Simulation summary

ωB97X-D3(BJ) gives the reactant complex of the gas-phase reaction MoCl5 + B(OH)(OSiH3)2 → Mo(OB(OSiH3)2)Cl4 + HCl (doublet; second reactant: a molecular model of boron's hydroxyl; surface modeled: silica) a H-Cl distance (bond that the reaction forms) of 2.88 Å and a H-Cl Mayer bond order (bond that the reaction forms) of 0.00.
ωB97X-D3(BJ) gives the transition state (TS) for gas-phase formation of W(OB(OSiH<sub>3</sub>)<sub>2</sub>)Cl<sub>4</sub> and HCl from WCl<sub>5</sub> and B(OH)(OSiH<sub>3</sub>)<sub>2</sub> (doublet path; second reactant: a molecular model of boron's hydroxyl; surface modeled: silica) a H-Cl distance (forming bond) of 1.47 Å and a H-Cl Mayer bond order (forming bond) of 0.63.
ωB97X-D3(BJ) predicts that the entrance-channel complex of the gas-phase ScCl<sub>3</sub> + HCOOH → Sc(HCOO)Cl<sub>2</sub> + HCl protolysis (2S+1 = 1) has a H-Cl distance (bond that the reaction forms) of 2.05 Å and a H-Cl Mayer bond order (bond that the reaction forms) of 0.17.
ωB97X-D3(BJ) predicts that the proton-transfer transition state of the gas-phase ligand exchange WCl<sub>5</sub> + CH<sub>3</sub>CH(CH<sub>3</sub>)OH → W(CH<sub>3</sub>CH(CH<sub>3</sub>)O)Cl<sub>4</sub> + HCl (on the doublet potential energy surface) has a H-Cl distance (forming bond) of 1.45 Å and a H-Cl Mayer bond order (forming bond) of 0.65.
ωB97X-D3(BJ) gives the prereaction complex for HCl(g) + SiH(NH<sub>2</sub>)<sub>3</sub>(g) → H<sub>2</sub>(g) + SiCl(NH<sub>2</sub>)<sub>3</sub>(g) (singlet; second reactant: a molecular model of a hydride on nitride; surface modeled: silicon nitride) a H-Cl distance (bond that the reaction breaks) of 1.34 Å, a H-Cl Mayer bond order (bond that the reaction breaks) of 0.86, a Si-H distance (bond that the reaction breaks) of 1.49 Å, a Si-H Mayer bond order (bond that the reaction breaks) of 0.96, a H-H distance (bond that the reaction forms) of 3.22 Å and a H-H Mayer bond order (bond that the reaction forms) of 0.00.
ωB97X-D3(BJ) predicts that the transition state for the gas-phase protolysis reaction MoCl<sub>4</sub> + CH<sub>3</sub>OH → Mo(CH<sub>3</sub>O)Cl<sub>3</sub> + HCl (on the triplet surface) has a H-Cl distance (forming bond) of 1.47 Å and a H-Cl Mayer bond order (forming bond) of 0.62.
ωB97X-D3(BJ) predicts that the complex of Zr(SiCl<sub>3</sub>)Cl<sub>3</sub> with HCl resulting from gas-phase silyl group transfer between ZrCl<sub>4</sub> and SiHCl<sub>3</sub> (2S+1 = 1) has a H-Cl distance (bond that the reaction forms) of 1.30 Å and a H-Cl Mayer bond order (bond that the reaction forms) of 0.89.
ωB97X-D3(BJ) predicts that the transition state for formation of Ni(SiH<sub>3</sub>)Cl and HCl from NiCl<sub>2</sub> and SiH<sub>4</sub> by homogeneous vapor-phase silylation (on the triplet surface) has a H-Cl distance (forming bond) of 1.43 Å and a H-Cl Mayer bond order (forming bond) of 0.59.
ωB97X-D3(BJ) gives the gas-phase reaction HfCpCl3 + Si(OH)2(OSiH3)2 → Hf(OSi(OH)(OSiH3)2)CpCl2 + HCl (second reactant: a molecular model of a geminal silanol; surface modeled: silica) a H-Cl distance (new bond in the second product) of 1.28 Å and a H-Cl Mayer bond order (new bond in the second product) of 0.99.
ωB97X-D3(BJ) gives the reactant complex of the gas-phase reaction HfCpCl3 + Si(OOH)(OSiH3)3 → Hf(OOSi(OSiH3)3)CpCl2 + HCl (singlet; second reactant: a molecular model of a hydroperoxide; surface modeled: silica) a H-Cl distance (bond that the reaction forms) of 2.14 Å and a H-Cl Mayer bond order (bond that the reaction forms) of 0.11.
ωB97X-D3(BJ) predicts that the gas-phase association complex of WCl<sub>5</sub> and SiF(OH)(OSiH<sub>3</sub>)<sub>2</sub> preceding formation of W(OSiF(OSiH<sub>3</sub>)<sub>2</sub>)Cl<sub>4</sub> with loss of HCl (doublet; second reactant: a molecular model of a silanol beside a fluoride; surface modeled: silica) has a H-Cl distance (bond that the reaction forms) of 2.73 Å and a H-Cl Mayer bond order (bond that the reaction forms) of 0.00.
ωB97X-D3(BJ) gives the entrance-channel complex of the gas-phase MoCl<sub>4</sub> + CH<sub>3</sub>OH → Mo(CH<sub>3</sub>O)Cl<sub>3</sub> + HCl protolysis (triplet spin state) a H-Cl distance (bond that the reaction forms) of 2.67 Å and a H-Cl Mayer bond order (bond that the reaction forms) of 0.00.
ωB97X-D3(BJ) gives the proton-transfer transition state of the gas-phase ligand exchange TiCl<sub>4</sub> + CH<sub>3</sub>CH(CH<sub>3</sub>)OH → Ti(CH<sub>3</sub>CH(CH<sub>3</sub>)O)Cl<sub>3</sub> + HCl (reaction path with 2S+1 = 1) a H-Cl distance (forming bond) of 1.48 Å and a H-Cl Mayer bond order (forming bond) of 0.60.
ωB97X-D3(BJ) predicts that the reactant complex of the gas-phase protolysis MoCl4 + N2H4 → Mo(NH2NH)Cl3 + HCl (triplet) has a H-Cl distance (bond that the reaction forms) of 2.67 Å and a H-Cl Mayer bond order (bond that the reaction forms) of 0.03.
ωB97X-D3(BJ) gives the reactant complex of the gas-phase silylation YCl3 + SiH4 → Y(SiH3)Cl2 + HCl (singlet) a H-Cl distance (bond that the reaction forms) of 3.14 Å and a H-Cl Mayer bond order (bond that the reaction forms) of 0.00.
ωB97X-D3(BJ) predicts that the transition state for formation of Al(SiH<sub>3</sub>)(CH<sub>3</sub>)<sub>2</sub> and HCl from Al(CH<sub>3</sub>)<sub>2</sub>Cl and SiH<sub>4</sub> by homogeneous vapor-phase silylation (reaction path with 2S+1 = 1) has a H-Cl distance (forming bond) of 1.42 Å and a H-Cl Mayer bond order (forming bond) of 0.62.
ωB97X-D3(BJ) gives the transition state for the gas-phase protolysis reaction BCl<sub>3</sub> + HN(CH<sub>3</sub>)<sub>2</sub> → BCl<sub>2</sub>N(CH<sub>3</sub>)<sub>2</sub> + HCl (reaction path with 2S+1 = 1) a H-Cl distance (forming bond) of 1.67 Å and a H-Cl Mayer bond order (forming bond) of 0.50.
ωB97X-D3(BJ) predicts that the encounter complex of NbCl<sub>5</sub> and HN(CH<sub>3</sub>)<sub>2</sub> in the gas-phase protolysis yielding Nb(N(CH<sub>3</sub>)<sub>2</sub>)Cl<sub>4</sub> and HCl (2S+1 = 1) has a H-Cl distance (bond that the reaction forms) of 2.71 Å and a H-Cl Mayer bond order (bond that the reaction forms) of 0.00.
ωB97X-D3(BJ) gives the entrance-channel complex of the gas-phase MoOCl<sub>4</sub> + N<sub>2</sub>H<sub>4</sub> → MoO(NH<sub>2</sub>NH)Cl<sub>3</sub> + HCl protolysis (2S+1 = 1) a H-Cl distance (bond that the reaction forms) of 2.64 Å and a H-Cl Mayer bond order (bond that the reaction forms) of 0.03.
ωB97X-D3(BJ) gives the reactant complex of the gas-phase protolysis CuCl + CH3CH(CH3)OH → Cu(CH3CH(CH3)O) + HCl (singlet) a H-Cl distance (bond that the reaction forms) of 4.52 Å and a H-Cl Mayer bond order (bond that the reaction forms) of 0.00.
ωB97X-D3(BJ) predicts that the transition state (TS) for gas-phase formation of W(OSi(OSiH<sub>3</sub>)<sub>3</sub>)Cl<sub>4</sub> and HCl from WCl<sub>5</sub> and Si(OH)(OSiH<sub>3</sub>)<sub>3</sub> (doublet path; second reactant: a molecular model of a lone silanol; surface modeled: silica) has a H-Cl distance (forming bond) of 1.49 Å and a H-Cl Mayer bond order (forming bond) of 0.60.